| Formula | Space group | Case | Method | Remark | Result |
|---|---|---|---|---|---|
| MAX-phase GaMo2C | - | - | optB88-vdW | - | density of states within about 0.4 eV of the Fermi level 0.603 states/eV per atom |
| InCu6Au | P-6m2 | neutral vacancy on the Cu sublattice (site 2 of 2), 24-atom cell, from the pure elements | PBEsol+D3 | doubtful: it includes the strain energy of another functional's geometry | formation energy 1.18 eV |
| Al4As3Sb | I-42m | - | r2SCAN | - | calculated widest gap near the Fermi level 1.488 eV; calculated gap between filled and empty levels 1.488 eV |
| Hf3C2N | P-3m1 | neutral vacancy on the N sublattice, 54-atom cell | rMS-RPBEl | - | density of states within about 0.4 eV of the Fermi level 0.158 states/eV per atom |
| GaInPSb | Pmm2 | (100) slab, 10.5 Å film | sX-LDA | - | ionization energy 4.81 eV |
| palladium monoselenide (PdSe) | P4_2/mmc | (101) slab, 9.5 Å film | HSE06 | - | ionization energy 5.69 eV |
| CdZn2Se2Te | Cm | neutral Se vacancy (next to 1 Cd and 3 Zn), 36-atom cell, from the pure elements | WC | doubtful: it includes the strain energy of another functional's geometry | formation energy 3.29 eV |
| RbLi2F3 | I4/mmm | (100) surface, 9.6 Å film | r2SCAN+D3(BJ)-ATM | - | ionization energy 7.18 eV |
| La2RuIr3 | P63/mmc | - | BLYP | doubtful: it includes the strain energy of another functional's geometry | formation energy -0.61 eV/atom |
| Sr2Sb2O2Te3 | C2/m | - | MACE-MPA-0+D3(BJ) (machine-learned potential) | - | bulk modulus 39 GPa |
| SnNb2 | I4/mmm | (001) slab, 13.6 Å film | r2SCAN+SOC | - | surface energy 3.25 J/m2 |
| silicon diarsenide (SiAs2) | - | isolated sheet | HSE06 | - | lattice constant a 3.641 Å; lattice constant b 10.56 Å; height between the outermost atoms 5.944 Å |
| ZnSrC2N4 | P2_1/m | neutral vacancy on the Sr sublattice, 32-atom cell | PBEsol | - | calculated gap between filled and empty levels 0.000 eV |
| diyttrium triselenide (Y2Se3) | C2/m | neutral vacancy on the Y sublattice (site 3 of 3), 30-atom cell, Y-rich | SCAN+rVV10 | doubtful: it includes the strain energy of another functional's geometry | formation energy 8.07 eV |
| Ag3GeS4 | Pmn2_1 | - | HSE06 | - | density of states within about 0.4 eV of the Fermi level 0.514 states/eV per atom |
| Cs2RbNa15As6 | P31m | - | TASK | - | onset of strong absorption (10 per μm) 2.817 eV; reflectance at 589 nm 17.49 %; refractive index at 589 nm 2.426; extinction coefficient at 589 nm 0.151; refractive index at 193 nm 1.595; extinction coefficient at 193 nm 1.381 |